DFT results

When Ca2Hf2S3O3 (space group Fmm2) is calculated with GAM (remark: doubtful), the hole conductivity effective mass (directional harmonic mean) is 0.822 mₑ.
We ran PET-OMat-S (machine-learned potential) on Co3PtNi4 (space group Cm, no. 8) and found that its formation energy from the elements is 0.0 eV atom⁻¹.